DFT results

Ba$_3$Au$_2$Zn$_2$As$_4$ in P-3m1, +3% axial strain along [1-100] at fixed cross-section | DFT (PBEsol) | lowest ω$_{opt}$(Γ) (< 0 if imaginary): 31.53 cm-1
AlBiO$_2$ in C2/m | DFT (r2SCAN) | average nearest-neighbor distance at the 3-coordinate O site: 1.998 Å
ordered Ge$_{0.7}$Sn$_{0.3}$ in Imm2 | PET-MAD-S 1.6 (machine-learned potential) | G$_{VRH}$: 28.19 GPa | aggregate Young's modulus Y (VRH): 71.82 GPa | Poisson's ratio (Hill): 0.274 | theoretical Vickers hardness (H$_v$, empirical model): 4.257 GPa | speed of sound (longitudinal, polycrystalline): 4.096 km s⁻¹ | polycrystalline shear wave velocity: 2.286 km s⁻¹
GaAl$_2$BP$_4$ in P3m1 | GFN1-xTB (tight binding) (remark: without LO-TO splitting) | ω$_{max}$(Γ): 624 cm-1
K$_3$RbBeP$_2$ in R3m | DFT (r2SCAN) (remark: without LO-TO splitting) | ω$_{max}$(Γ): 868 cm-1
Cs4SSe in R-3m | PET-OMAD-S (machine-learned potential) | enthalpy of formation: -1.1 eV/atom
NbTaW$_2$Si$_2$ in Fmm2, keeping the HfTaW$_2$Si$_2$ lattice | revTPSS | theoretical band gap E$_g$: 0.0 eV
Ba$_3$Bi$_2$O$_5$Se in P4/mmm | hybrid DFT (HSE06) | theoretical lowest direct bandgap: 0.986 eV
AuPdSb in P2$_1$3 | DFT (r2SCAN) | volume: 21 A^3/atom
Cu$_2$Ga$_4$As$_2$SeS$_3$ in C2 | evGW0@r²SCAN | theoretical band gap E$_g$: 0.7 eV
TaNbCo$_2$Si$_2$ in P-4m2, +1.5% biaxial strain parallel to (001) | DD-r²SCANH+SOC (remark: doubtful: the step to a band edge, which was taken from another method's bands, may not hold here) | theoretical band gap E$_g$: 1.3 eV
Li$_2$Ba$_2$ZrS$_5$ in C2/m | DFT (PBEsol) | polycrystalline shear wave velocity: 2.575 km s⁻¹ | Debye temperature from elastic wave velocities: 301.6 K
SnPtS$_3$Se in Cm | rVV10 (remark: without LO-TO splitting) | ω$_{max}$(Γ): 305 cm-1
MgYScPd2 in I-4m2 | DFT (PBEsol) | volume: 20 A^3/atom
L12 ZnPt$_3$ in Pm-3m, keeping the CoPt$_3$ lattice | TM (remark: doubtful) | mean density of states in a window of roughly ±0.2 eV centred on E$_F$: 0.848 states/eV per atom | ⟨v$_F$⟩: 4.272 10⁵ m/s
HfPb$_2$ in P4/nmm | hybrid DFT (HSE06) | theoretical band gap E$_g$: 0.0 eV
B$_4$NP$_2$As in Pm | mTASK | hole conductivity effective mass (directional harmonic mean): 0.277 m0
Ba$_2$AgCuP$_2$ in P-6m2 | HISS (remark: doubtful) | theoretical band gap E$_g$: 0.7 eV
PbGe$_8$Si$_3$ in P3m1, pressure: 2 GPa | DFT (PBEsol) | lowest ω$_{opt}$(Γ) (< 0 if imaginary): 27.38 cm-1
Sc6IrRuPt4 in C2/m | PET-OMAD-S (machine-learned potential) | polycrystalline shear wave velocity: 1.557 km s⁻¹ | Debye temperature from elastic wave velocities: 205.2 K
VSe in P63/mmc, -0.8% biaxial strain in the (0001) plane | DFT (r2SCAN) (remark: not the ground state) | out-of-plane strain normal to (0001): 0.656 %
Ta$_2$WTiC$_4$ in Cmmm | DFT (PBEsol) | Debye temperature from elastic wave velocities: 638.2 K
LiHfIrGe in F-43m | PET-MAD-S 1.6 (machine-learned potential) | volume: 15 A^3/atom
Ca2AgAlTe4 in I-42m | DFT (r2SCAN) | CBM effective mass: 0.23 m0